DFT results

Q: What does r2SCAN+SOC give for LaBiTe(100) surface (space group Pnma, #62) (film thickness 16.0 Å)?
A: The surface energy per unit area is 0.9 J m-2.

Task: estimate the WC result for a Sb dopant on a Te site (Sb_Te) in InTeS (space group Cmcm, #63) (1 out of 12) (remark: doubtful: it includes the strain energy of another functional's geometry).
Answer: substitutional energy 0.3 eV

Q: What does HSE12s give for AuIn₄Sb(112̄0) surface (space group R3̄m, #166) (film thickness 4.6 Å) (remark: doubtful: it includes the strain energy of another functional's geometry)?
A: The surface energy per unit area is 0.4 J m-2.

Q: What does r2SCAN+rVV10 give for Pb substituting for Cu (6-fold site) in CaCu4P2 (space group R-3m) (1 in 16)?
A: The DOS within ~0.4 eV of E_F is 0.173 states/eV per atom.

Task: estimate the mBEEF result for a neutral K self-interstitial (Kᵢ) in K₂Hg₂AsSb (space group P3m1, #156) (relative to the pure elements, supercell of 24 atoms) (remark: doubtful: it includes the strain energy of another functional's geometry).
Answer: E_f 1.1 eV

Q: What does PBEsol+SOC give for FrKCl₂ (space group R3̄m, #166) (remark: doubtful)?
A: The directional harmonic mean hole mass ⟨1/m_h*⟩⁻¹ is 1.410 m_0.

Q: What does LDA give for a neutral Al-on-Pb antisite (site 2 of 2) in NaAlPb2O6 (space group R3) (40-atom cell, from the pure elements) (remark: doubtful: it includes the strain energy of another functional's geometry)?
A: The E_f is -2.8 eV.

Task: estimate the r²SCAN result for a neutral missing Sb atom (V_Sb) in Y₆GaSb₂ (space group P31m, #157) (simulation box of 27 atoms).
Answer: DOS within ~0.4 eV of E_F 1.222 states/eV per atom

Q: What does PET-OMat-S (machine-learned potential) give for a neutral Cd-on-Hg antisite (Cd_Hg) (site 2 of 2) in CdHg₂Zn₃Te₆ (space group Cm, #8) (relative to the pure elements, supercell of 36 atoms)?
A: The E_f is -0.6 eV.

Q: What does r²SCAN give for the (001) surface of Sr2Sn (space group Pnma) (20.0 Å film)?
A: The surface energy per unit area is 0.6 J m-2.

Q: What does DD-r2SCANH give for a P dopant on a Se site (P_Se) (next to 2 Mg and 2 Zn) in Mg₃Zn₃S₄Se₂ (space group Cm, #8) (1 out of 6) (remark: doubtful)?
A: The calculated largest gap near E_F is 2.201 eV.

Task: estimate the GGA-PBEsol result for LaScAl₂O₆(100) surface (space group Imm2, #44) (film thickness 7.9 Å) (remark: doubtful: the cell's symmetry or starting geometry may have kept it from a lower structure).
Answer: ionisation energy 6.3 eV

Task: estimate the r²SCAN result for a neutral Se vacancy (site 3 of 4) in a sheet of WV3Se8 (36-atom cell).
Answer: DOS within ~0.4 eV of E_F 0.221 states/eV per atom, electron spin polarization in an energy window around E_F -19.48 %, total magnetic moment per cell 9 μ_B and maximum site-projected spin moment 1.082 μ_B

Q: What does r2SCAN+D3(BJ) give for TiPdSi(001) surface (space group Pnma, #62) (film thickness 3.7 Å)?
A: The surface energy per unit area is 2.6 J m-2.

Task: estimate the HSE result for Hf₄MoGe₃(101) surface (space group I4/mcm, #140) (film thickness 7.0 Å).
Answer: calculated band gap 0.0 eV

Q: What does r²SCAN give for Sc₂CoSi₂(010) surface (space group C2/m, #12) (film thickness 3.9 Å)?
A: The average distance from each atom to its closest neighbor is 2.395 Å, the slab thickness between the outermost nuclei is 2.548 Å and the shortest interatomic contact is 2.234 Å.